Computed values

At the ωB97X-D3(BJ) level, gaseous Ru(CO)(PH3)⁻ (doublet, anion of: carbonyl(phosphine)ruthenium) shows a Ru–C interatomic distance of 1.836 angstrom, a Ru–P interatomic distance of 2.243 angstrom and a bond angle ∠(C–Ru–P) of 150 deg.